formula  case  theory  remark  result
gaseous MoO2(NMe2)⁻  singlet, anion of: (dimethylamido)dioxomolybdenum  ωB97X-D3(BJ)  -  central atom–ligand distance d(Mo–O) 1.722 Å; Mo–N separation 1.966 Å; N-Mo-O bond angle 120 deg; angle O-Mo-O 121 deg
gaseous Mo(OMe)3⁻  triplet, anion of: trimethoxomolybdenum  ωB97X-D3(BJ)  -  central atom–ligand distance d(Mo–O) 1.936 Å; angle O-Mo-O 120 deg
homogeneous gas-phase protolytic reaction between MoO2I2 and CH3OH producing MoO2(CH3O)I and HI  -  ωB97X-D3(BJ)  -  new Mo–O bond length in the first product 1.84 Å; Mayer bond order of the new Mo-O bond in the first product 0.95; first product's Hirshfeld charge on molybdenum 0.88 e; d(H–I) of the new bond in the second product 1.61 Å; Mayer bond order between the newly bonded H and I atoms in the second product 0.99
gaseous MoOCl3  name: trichlorooxomolybdenum  ωB97X-D3(BJ)  -  Mo–O separation 1.638 Å; central atom–ligand distance d(Mo–Cl) 2.243 Å; smallest ∠(Cl–Mo–Cl) 102 deg; maximum Cl–Mo–Cl valence angle 115 deg; Cl-Mo-O bond angle (min.) 104 deg; largest ∠Cl–Mo–O 116 deg
gas-phase reaction MoCl5 + Si(OH)(OSiH3)3 → Mo(OH)Cl4 + SiCl(OSiH3)3  second reactant: a molecular model of a lone silanol; surface modeled: silica  ωB97X-D3(BJ)  -  new Mo–O bond length in the first product 1.82 Å; Mayer bond order of the new Mo-O bond in the first product 1.14; first product's Hirshfeld charge on molybdenum 0.74 e; d(Si–Cl) of the new bond in the second product 2.06 Å; Mayer bond order between the newly bonded Si and Cl atoms in the second product 1.12; partial atomic charge (Hirshfeld) of the reaction-center Si in product 2 0.57 e
gaseous MoO2H  name: hydridodioxomolybdenum  ωB97X-D3(BJ)  -  central atom–ligand distance d(Mo–O) 1.670 Å; Mo–H separation 1.719 Å; H-Mo-O bond angle 108 deg; angle O-Mo-O 112 deg
gaseous Mo(OEt)⁺  quintet, cation of: ethoxomolybdenum  ωB97X-D3(BJ)  -  Mo–O separation 1.796 Å
gaseous MoO3⁻  doublet, anion of: molybdenum trioxide  ωB97X-D3(BJ)  -  central atom–ligand distance d(Mo–O) 1.730 Å; angle O-Mo-O 117 deg
gas-phase reactant complex for MoOF4 + Si(O)(OSiH3)2 → MoO(OSiF(OSiH3)2)F3  singlet; second reactant: a molecular model of a silanone, which is an Si=O; surface modeled: silica  ωB97X-V  -  Mo···O separation in the additional bonding contact between the reactants 2.22 Å; Mayer bond order of the extra molybdenum–oxygen bond connecting the two reactant fragments 0.36; Hirshfeld group charge Q of the atoms originating from the first reactant 0.24 e
TS2 for Mo–O bond cleavage in MoO2(OH)-OMoO2OH (MoO3 cluster model) by aqueous HF2⁻  3 further explicit waters, etchant at 1 mol/L, a path on which the metal first binds the new group; at this point: Mo-F forms and H transfer  B3LYP-D4/C-PCM  -  r(Mo–O_leaving) 1.885 Å; abs(ν_imag) 46 cm^-1; internuclear distance of the nascent Mo–F bond 3.273 Å; attack angle relative to the bond to the leaving group 92 deg
gas-phase reaction MoOCl4 + Si(OOH)(OSiH3)3 → MoO(OOSi(OSiH3)3)Cl3 + HCl  second reactant: a molecular model of a hydroperoxide; surface modeled: silica  ωB97X-D3(BJ)  the new group bends back onto the metal, which a surface may not allow  new Mo–O bond length in the first product 1.87 Å; Mayer bond order of the new Mo-O bond in the first product 1.05; first product's Hirshfeld charge on molybdenum 0.83 e
gaseous Mo(O)H4  -  PBE0-D3(BJ)  -  coordination bond length Mo-O, central atom to ligand 1.640 Å; shortest Mo–H bond distance between the central atom and a ligand 1.655 Å; d_max(Mo-H), center to ligand 1.710 Å; IAO partial charge of the central Mo atom 1.01 e; net Bader charge on the Mo center 1.80 e
gaseous MoO2Et  name: ethyldioxomolybdenum  ωB97X-D3(BJ)  -  central atom–ligand distance d(Mo–O) 1.686 Å; central atom–ligand distance d(Mo–C) 2.097 Å; C-Mo-O bond angle 112 deg; angle O-Mo-O 118 deg
gaseous MoO3  name: molybdenum trioxide  ωB97X-D3(BJ)  -  central atom–ligand distance d(Mo–O) 1.689 Å; angle O-Mo-O 112 deg
the third transition state in the aqueous cleavage of the Mo-O bond of MoO2(OH)-OMoO2OH (a cluster model of MoO3) by HF2⁻  3 further explicit waters, etchant at 1 mol/L, a path on which the metal first binds the new group; at this point: Mo-O breaks  B3LYP-D4/C-PCM  -  r(Mo–O_leaving) 3.535 Å; abs(ν_imag) 42 cm^-1
gaseous MoOBr2  name: dibromooxomolybdenum  ωB97X-D3(BJ)  -  Mo–O separation 1.637 Å; central atom–ligand distance d(Mo–Br) 2.408 Å; angle Br-Mo-Br 120 deg; Br-Mo-O bond angle 120 deg